Calculated properties

According to DFT (r2SCAN), tetragonal Mg₄MnRh₅ (P4/mmm) has a Mn 3d projected DOS at the Fermi level (states/eV per Mn atom) of 0.37 and a Rh 4d projected DOS at the Fermi level (states/eV per Rh atom) of 0.62.
According to DFT (r2SCAN), FeRhIrGa (F-43m) has an average volume per atom of 13.6 Å3/atom.
At the DFT (r2SCAN) level, cubic Nb₃NiAl₂N (Fd3̄m) shows a D(EF) of 0.48 per eV per atom.
At the r²SCAN+U level, MgFe2PaO6 (R3) shows an effective mass of holes in the a–b plane of 9.3 m_e and a hole effective mass along the c axis of 18 m_e.
According to DFT (r2SCAN), Fe2MnGa (Immm) has an elastic tensor component C11 of 133 GPa, an elastic tensor component C12 of 145 GPa, an elastic tensor component C13 of 81.9 GPa, an elastic tensor component C22 of 263 GPa, an elastic tensor component C23 of 46.7 GPa and an elastic tensor component C33 of 221 GPa.
At the hybrid DFT (HSE06) level, monoclinic CsPrTiSe₄ (P2₁/m) (remark: 4f levels left out) shows a computed smallest valence-to-conduction band separation at the same k-point of 2.58 eV.
At the DFT (r2SCAN) level, orthorhombic LaAg₅Al₂ (Immm) shows an ε2^inter(3 eV) of 5.4 and an ε2^inter(5 eV) of 5.9.
At the DFT (r2SCAN) level, trigonal Ac₃Cu₂AlO₉ (P3̄m1) shows a number of 3d electrons per copper atom in filled states of 8.9, a mean energy of the filled copper 3d states measured from the valence band edge of -3.48 eV, a number of 3p electrons per aluminum atom in filled states of 0.6, a mean energy of the filled aluminum 3p states measured from the valence band edge of -3.89 eV, a number of 6d electrons per actinium atom in filled states of 1.0 and a mean energy of the filled actinium 6d states measured from the valence band edge of -2.70 eV.
At the r²SCAN+rVV10 level, triclinic InPS₄ (P1̄) shows an elastic tensor component C44 of 9.9 GPa, an elastic tensor component C55 of 9.1 GPa, an elastic tensor component C66 of 12.7 GPa, an elastic tensor component C14 of -0.3 GPa, an elastic tensor component C15 of 5.2 GPa and an elastic tensor component C16 of 2.2 GPa.
At the DFT (r2SCAN) level, monoclinic Ag₃In₂Ga₂ (C2/m) shows a real dielectric function ε1(633 nm) of -22 and an ε2 at 633 nm of 30.
According to DFT (r2SCAN), Sr2CuAgN (P4/mmm) has an average interband contribution to Im(ε) in the 800–2500 nm range of 6.4.
At the DFT (r2SCAN) level, orthorhombic TaPd₂Cu (Pmmn) shows a mean atoms-in-molecules (AIM) basin volume for Ta of 13.2 Å³, a mean atoms-in-molecules (AIM) basin volume for Pd of 16.5 Å³ and a mean atoms-in-molecules (AIM) basin volume for Cu of 12.1 Å³.
According to DFT (r2SCAN), Li4Y3SbS8 (R-3m) has an effective mass of holes in the a–b plane of 0.55 m_e and a hole effective mass along the c axis of 1.1 m_e.
At the DFT (r2SCAN) level, tetragonal K₂HgO₂ (I4/mmm) shows a band-gap shift per unit pressure of -59.4 meV/GPa, a computed V(dE_g/dV) of 1.88 eV, a computed aV (lowest direct gap) of -1.38 eV and a B of 31.6 GPa.
According to hybrid DFT (HSE06), monoclinic Ba₃AsOCl (P2₁/m) has a computed E_gap of 2.13 eV.
At the DFT (r2SCAN) level, Sr7Al3N2 (Cmmm) shows an avg. Bader charge (Sr) of 1.29 e, an avg. Bader charge (Al) of -1.65 e and an avg. Bader charge (N) of -2.04 e.